r2SCAN+U gives SrCoAs2O7 in P21/c (at 300 kelvin) a frequency below which phonons contribute 50% of κ_L in 100 nm grains of 53 cm⁻¹ and a frequency below which phonons contribute 90% of κ_L in 100 nm grains of 156 cm⁻¹.